Simulation summary

| Crystal | Symmetry | System | Functional | Remark | Result |
|---|---|---|---|---|---|
| orthorhombic NbS₃TeW | Pmm2, No. 25 | ε = +2.4% along [001], all other strain components zero | PBE+D3(BJ) | - | DOS near EF (about ±0.4 eV) 0.444 states/eV per atom; elastic strain energy 3.043 meV/atom; applied uniaxial stress (σ > 0 for tension) 2.384 GPa |
| B2NP | R3m | - | LAK | doubtful: it includes the strain energy of another functional's geometry | E_form -0.29 eV atom⁻¹ |